First-principles data

- BaCa₂O₆Se [R-3]: r²SCAN electron effective mass m* 0.67 m_0
- Hf3ZrO8 [P-43m]: r²SCAN electron effective mass m* 1.05 m_0
- CuGaHg₂Te₄ [I-42m]: HSE06 electron effective mass m* 0.04 m_0
- CaCu2SiSe4 [I-42m]: HSEsol electron effective mass m* 0.18 m_0
- Al₄NP₃ [Amm2]: TASK electron effective mass m* 0.27 m_0
- Ga₂In₂STe₃ [P3m1]: HSE06+D3(BJ) electron effective mass m* 0.13 m_0
- Cd₂Mg₄S₅Se [R3m]: r2SCAN+D3(BJ) electron effective mass m* 0.25 m_0
- LuH2S2Cl [P21/m]: MGGAC electron effective mass m* 0.73 m_0
- GeSe₃Sr₂ [P-3m1]: PBEsol electron effective mass m* 0.24 m_0
- LuO₈V₂Y [I-4]: r²SCAN (remark: doubtful) electron effective mass m* 2.66 m_0
- MoS₂Se₂W [P1]: HSE06+D3(BJ) electron effective mass m* 0.49 m_0
- LiNbO3-type magnesium metasilicate: N12 electron effective mass m* 0.49 m_0
- PbSe₅Sr₄ [I4/m]: PBEsol (remark: doubtful) electron effective mass m* 0.41 m_0
- AuBiF₄ [I4₁/amd]: vdW-DF electron effective mass m* 1.83 m_0
- Al₂In₃P₃Sb₂ [R3m]: HISS electron effective mass m* 0.13 m_0
- RbNaLi2S2 [P4mm]: WC electron effective mass m* 0.34 m_0